PET-OMAD-S (machine-learned potential) predicts that Hf3TiC4 (Pmmm) (-1% biaxial strain in the (001) plane) has an energy relative to the unstrained cell of 3.570 meV/atom and a mean in-plane stress, positive in tension of -4.950 GPa.